DFT results

At the GAM level, LaBa2SbO6 [Fm-3m, no. 225] (remark: doubtful) shows a hole effective mass (harmonic mean over directions) of 1.753 mₑ.

According to PBEsol+D3(BJ), SOBr2 [P2_1/m, no. 11] has a theoretical energy band gap of 2.32 eV.

At the MACE-MPA-0 (machine-learned potential) level, Ru3Ir3Nb2 [P-3m1, no. 164] shows a mean atomic volume of 15.0 Å³ per atom.

At the DFT (PBEsol) level, SrMgNiPdSi2 [P2/m] shows a mean density of states in a window of roughly ±0.4 eV centred on EF of 0.443 states/eV per atom.

According to DFT-LDA, CsHfI3 [P63/mmc] has a mean density of states in a window of roughly ±0.2 eV centred on EF of 0.541 states/eV per atom.

At the HSE12s level, Mg4SrBa3 [P4/mmm, no. 123] shows a theoretical energy band gap of 0.00 eV.

According to r2SCAN+SOC, Cu4PtPd3 [Im-3m, no. 229] has a mean atomic volume of 13.2 Å³ per atom.

At the DFT (PBEsol) level, AlAgSe2O8 [C2/m, no. 12] shows a lowest zone-centre optic mode frequency (negative when imaginary) of 37.70 cm⁻¹.

At the r2SCAN meta-GGA level, β-niobium hemicarbide (-3% strain applied along the [11-20] axis) shows a length of lattice vector c of 4.987 Å, a crystallographic density Dx of 7.895 g/cm^3, an average nearest-neighbor distance ⟨dNN⟩ of 2.157 Å, a minimum distance from Nb to its nearest neighbors of 2.153 Å, a longest center-to-vertex distance in the Nb coordination polyhedron of 2.217 Å and an average transverse strain of 0.949 %. When unstrained Nb2C (Mo2C type, hexagonal, P63/mmc) is measured, the density is 7.85 g/cm³ (calculated from the lattice). When unstrained Nb2C (hexagonal, P-31m) is measured, a = 5.417, c = 4.972 Å.

According to rVV10, Ti2TaSe6 [C2/m, no. 12] (at the lattice parameters of TaSn2Se6) has a mean density of states in a window of roughly ±0.2 eV centred on EF of 0.697 states/eV per atom, a spin polarization near the Fermi level of 60.35 % and a largest local magnetic moment (spin contribution) of 0.336 μB.

At the r2SCAN meta-GGA level, α-silver gallate [R-3m, no. 166] (+0.8% strain applied along the [0001] axis) shows an energy relative to the unstrained structure of 0.929 meV/atom and a uniaxial tensile stress (negative in compression) of 3.254 GPa.

At the rMS-RPBEl level, C4H20B4Cl2N2O6 [P-1, no. 2] shows a theoretical energy band gap of 4.22 eV.

At the PET-MAD-S 1.6 (machine-learned potential) level, Ba2Mg2AsSbF2 [P4mm] shows a Voigt–Reuss–Hill shear modulus of 27.73 GPa, a Hill-averaged Young's modulus of 68.92 GPa, a second-order elastic constant C11 of 98.69 GPa, a second-order elastic constant C12 of 13.87 GPa, a second-order elastic constant C13 of 30.11 GPa and a second-order elastic constant C33 of 60.59 GPa.

At the r2SCAN meta-GGA level, AlGa3N2Sb2 [Pm, no. 6] shows a ΔHf of -0.18 eV/atom.

According to rev-vdW-DF2, Pt2Zr2Se5Te3 [Pm, no. 6] ([100] axis strained by +1.6%, remaining dimensions unchanged) has a theoretical energy band gap of 0.00 eV.

At the DFT (PBEsol) level, ZnCuAgGeTe4 [I-4, no. 82] (+2% (001) biaxial strain) shows a mean atomic volume of 28.4 Å³ per atom.

At the r2SCAN+rVV10 level, tetragonal IrTi shows a mean density of states in a window of roughly ±0.2 eV centred on EF of 0.874 states/eV per atom and an average vF of 4.494 10⁵ m/s.

At the HSE06 hybrid DFT level, TiAlLaO5 [C2/c, no. 15] (-1.5% (001) biaxial strain) shows a theoretical minimum direct energy gap of 5.387 eV, a hole effective mass (harmonic mean over directions) of 2.959 mₑ, an energy relative to the unstrained structure of 5.266 meV/atom and a mean in-plane stress σ∥ (positive = tensile) of -4.217 GPa.

At the AM05 level, SnGaCa [P6_3/mmc, no. 194] shows a theoretical energy band gap of 0.00 eV.

According to HSE06+D3(BJ), 1T-Nb2CS2 [P-3m1, no. 164] (P = 1 GPa) has a mean density of states in a window of roughly ±0.2 eV centred on EF of 0.231 states/eV per atom.

According to r2SCAN meta-GGA, Os3YB2 [P6/mmm, no. 191] has a ΔHf of -0.38 eV/atom.

At the r2SCAN meta-GGA level, RuTa7 [Im-3m, no. 229] shows a mean atomic volume of 17.3 Å³ per atom.

At the SCAN level, antimony sesquioxide [P6_3mc, no. 186] (P = 12 GPa) shows a theoretical energy band gap of 0.97 eV. In the lab, Sb2O3 (phase not stated) at ambient pressure shows a band gap of 4.2 eV.

At the DD-r2SCANH level, TaLaBa2O6 [C2/m, no. 12] shows a theoretical minimum direct energy gap of 5.975 eV.